DFT results

Calculations on hexagonal GaPt2Sn [P-6m2] with r²SCAN yield a mean Bader basin volume (Pt) of 21.9 Å³, a mean Bader basin volume (Ga) of 13.7 Å³ and a mean Bader basin volume (Sn) of 17.3 Å³.

With r2SCAN+U, we obtain for Ba3Mn2TaO9 [C2/m] a mean Bader basin volume (Ba) of 20.3 Å³, a mean Bader basin volume (Mn) of 7.5 Å³, a mean Bader basin volume (Ta) of 8.9 Å³ and a mean Bader basin volume (O) of 12.1 Å³.

With r²SCAN, we obtain for rhombohedral Cs2F12MgZn3 [R-3m] a mean Bader basin volume (Cs) of 36.9 Å³, a mean Bader basin volume (Mg) of 4.4 Å³, a mean Bader basin volume (Zn) of 7.5 Å³ and a mean Bader basin volume (F) of 14.3 Å³.

Calculations on tetragonal Mg2SnY [P4/mmm] with r²SCAN yield a mean Bader basin volume (Y) of 19.1 Å³, a mean Bader basin volume (Mg) of 14.8 Å³ and a mean Bader basin volume (Sn) of 46.9 Å³.

With r2SCAN+rVV10, we obtain for orthorhombic Au2BaSbSe4 [I222] a mean Bader basin volume (Ba) of 28.9 Å³, a mean Bader basin volume (Au) of 27.2 Å³, a mean Bader basin volume (Sb) of 23.8 Å³ and a mean Bader basin volume (Se) of 31.2 Å³.

Calculations on hexagonal Pt2RhSn3Y3 [P-62m] with r²SCAN yield a mean Bader basin volume (Y) of 15.0 Å³, a mean Bader basin volume (Rh) of 21.4 Å³, a mean Bader basin volume (Pt) of 28.3 Å³ and a mean Bader basin volume (Sn) of 23.1 Å³.

Calculations on monoclinic CSi2Y4 [C2/m] with r²SCAN yield a mean Bader basin volume (Y) of 17.9 Å³, a mean Bader basin volume (Si) of 30.6 Å³ and a mean Bader basin volume (C) of 20.9 Å³.

With r²SCAN, we obtain for monoclinic Ag2PoS3 [Cc] a mean Bader basin volume (Ag) of 20.7 Å³, a mean Bader basin volume (Po) of 22.9 Å³ and a mean Bader basin volume (S) of 24.5 Å³.

With r2SCAN+rVV10, we obtain for BaCuAs [P63/mmc] a mean Bader basin volume (Ba) of 26.4 Å³, a mean Bader basin volume (Cu) of 18.2 Å³ and a mean Bader basin volume (As) of 29.5 Å³.

Calculations on LuVF7 [P21/m] with r2SCAN+U yield a mean Bader basin volume (Lu) of 11.5 Å³, a mean Bader basin volume (V) of 6.5 Å³ and a mean Bader basin volume (F) of 14.5 Å³.

With r²SCAN, we obtain for La4RuPt2 [Pbam] a mean Bader basin volume (La) of 24.8 Å³, a mean Bader basin volume (Ru) of 31.3 Å³ and a mean Bader basin volume (Pt) of 34.8 Å³.

Calculations on orthorhombic InLa2MnS5 [Cmc21] with r²SCAN yield a mean Bader basin volume (La) of 21.0 Å³, a mean Bader basin volume (Mn) of 12.9 Å³, a mean Bader basin volume (In) of 18.7 Å³ and a mean Bader basin volume (S) of 26.5 Å³.

Calculations on C15 HoIr2 with r²SCAN yield a mean Bader basin volume (Ho) of 14.6 Å³ and a mean Bader basin volume (Ir) of 19.2 Å³.

Calculations on tetragonal BaBi2Pd2 [I4/mmm] with r2SCAN+rVV10 yield a mean Bader basin volume (Ba) of 28.1 Å³, a mean Bader basin volume (Pd) of 23.2 Å³ and a mean Bader basin volume (Bi) of 29.6 Å³.

With r²SCAN, we obtain for Ti3CoIr2GaAl2 [Amm2] a mean Bader basin volume (Ti) of 9.7 Å³, a mean Bader basin volume (Co) of 21.1 Å³, a mean Bader basin volume (Ir) of 25.6 Å³, a mean Bader basin volume (Ga) of 14.6 Å³ and a mean Bader basin volume (Al) of 7.5 Å³.

With r²SCAN, we obtain for Nb3CP [Cmcm] a mean Bader basin volume (Nb) of 13.7 Å³, a mean Bader basin volume (C) of 11.4 Å³ and a mean Bader basin volume (P) of 17.9 Å³.

Calculations on triclinic Fe2MgNbO6 [P1] with r2SCAN+U yield a mean Bader basin volume (Mg) of 4.8 Å³, a mean Bader basin volume (Fe) of 8.7 Å³, a mean Bader basin volume (Nb) of 9.0 Å³ and a mean Bader basin volume (O) of 12.8 Å³.

Calculations on triclinic Cl3CrRb [P-1] with r2SCAN+U+rVV10 yield a mean Bader basin volume (Rb) of 28.1 Å³, a mean Bader basin volume (Cr) of 11.3 Å³ and a mean Bader basin volume (Cl) of 30.1 Å³.

Calculations on Na2CeSnSe4 [P2/m] with r2SCAN+rVV10 yield a mean Bader basin volume (Na) of 9.7 Å³, a mean Bader basin volume (Ce) of 20.5 Å³, a mean Bader basin volume (Sn) of 21.1 Å³ and a mean Bader basin volume (Se) of 37.0 Å³.

With r²SCAN, we obtain for trigonal Cu2ScSn2Y [P3m1] a mean Bader basin volume (Y) of 16.0 Å³, a mean Bader basin volume (Sc) of 12.2 Å³, a mean Bader basin volume (Cu) of 18.3 Å³ and a mean Bader basin volume (Sn) of 28.5 Å³.

Calculations on monoclinic Ba3C4Ni [C2/m] with r²SCAN yield a mean Bader basin volume (Ba) of 27.4 Å³, a mean Bader basin volume (Ni) of 19.5 Å³ and a mean Bader basin volume (C) of 16.8 Å³.

With r²SCAN, we obtain for tetragonal Ir4RuW5 [P4/mmm] a mean Bader basin volume (W) of 13.3 Å³, a mean Bader basin volume (Ru) of 15.2 Å³ and a mean Bader basin volume (Ir) of 16.7 Å³.

With r²SCAN, we obtain for CoRu4Ga5 [P4/mmm] a mean Bader basin volume (Co) of 12.3 Å³, a mean Bader basin volume (Ru) of 16.1 Å³ and a mean Bader basin volume (Ga) of 11.0 Å³.

Calculations on cubic F3KMn with r2SCAN+U yield a mean Bader basin volume (K) of 19.2 Å³, a mean Bader basin volume (Mn) of 9.5 Å³ and a mean Bader basin volume (F) of 15.1 Å³.